Computed values

| compound | space group | system | functional | remark | result |
|---|---|---|---|---|---|
| monoclinic ZrO₂ | P2₁/c, monoclinic | V_O-Hᵢ pair, charge -2, spin 1/2, on the O site with 4 Zr at a mean 2.21 Å, about C1 symmetry, nucleus: Zr with 6 O at 2.11 to 2.29 Å, with the most spin | hybrid DFT (HSE06) | not checked against measurements | CQ(⁹¹Zr) -29.2 MHz; η_EFG 0.37 |
| Ti(cyclo[CCHCHCHCH])Cl3 adsorbed on Al-terminated Al3Ti(110) | - | - | r2SCAN+rVV10//rev-vdW-DF2 | the same calculation in rev-vdW-DF2 missed its lab check | ΔE_form (ref. Ti(s), CH₄(g), HCl(g), H₂(g)) 0.33 eV |
| low-density amorphous structure of InGaZnO₄ at 5.53 grams per cubic centimetre | - | O atom (of a hydroxyl; neighbours Zn at 1.99 Å (which has 4 O), Ga at 2.07 Å (5 O), In at 2.22 Å (3 O); H at 0.970 Å; 0.97 Å from the defect) at interstitial H (charge -1; as a hydroxyl; nearest metals Zn at 2.5 Å, Ga at 2.6 Å, In at 2.7 Å, Zn at 2.8 Å and Ga at 3.0 Å) | HSE06 on r2SCAN geometries | such values missed their lab check; a learned potential made the glass; the structure isn't a minimum in HSE06; metals trap two of the electrons, and in HSE06 such forms are almost never as stable as charge +1; includes a lasting rearrangement of the glass | ¹⁷O quadrupolar coupling constant C_Q -6.44 MHz; quadrupolar asymmetry 0.27 |
| the reaction RuHF4* → RuF4* + H* on Al-terminated RuAl(100) | - | - | optB88-vdW//rev-vdW-DF2 | the same calculation in rev-vdW-DF2 missed its lab check | energy barrier for the surface reaction from the adsorbed initial state 0.60 eV |
| alpha-quartz SiO2 | P3221 | Y on Si's site, charge 0, spin 1/2, about C1 symmetry | PBEsol on HSE06 geometries | - | N↑ − N↓ summed over all O atoms 1.01 electrons; N↑ − N↓ summed over all Si atoms 0.00 electrons; N↑ − N↓ summed over all Y atoms -0.01 electrons |
| a-HfO₂ with a surface OH coverage of 6.7 per nm² | - | reaction [C11H19O2]* + HfCp(NMe2)3 → NMe2* + [C11H19O2]Hf(C5H5)(NMe2)2* (HfCp(NMe2)3 = (cyclopentadienyl)tris(dimethylamido)hafnium) at a full inhibitor layer of 2,2,6,6-tetramethyl-3,5-heptanedione (enol) (bound by Hthd + OH* → C11H19O2* + H2O; 1.7 per nm²), less one molecule per cell,, 1.19 nm² supercell | optB88-vdW//r2SCAN+rVV10 | not checked against measurements; a product has no bond to the surface, and might desorb; one patch of a glass that a learned potential made | ΔE, separated reactants → adsorbed products -0.81 eV |
| bare Ru(0001) | - | O atom (bonded to C, and to 2 Ru of the surface) of intact adsorbed HCHO, coverage 0.99 per nm² | RPBE ΔSCF on r2SCAN+rVV10 geometries | not checked against measurements | O 1s CLS vs. C-bonded O in gas-phase HCHO (WF of the adsorbate-free surface added) -3.94 eV |
| wurtzite-type ZnO(101̄0), clean surface | - | reaction Zn* + 2 Hacac(g) → Zn vacancy holding 2 H + Zn(acac)2(g) at a top Zn atom (originally bonded to 3 O), 1.34 nm² surface cell | rev-vdW-DF2//r2SCAN+rVV10 | r2SCAN+rVV10 missed its lab check on which materials etch | energy of the overall reaction per atom removed -0.81 eV |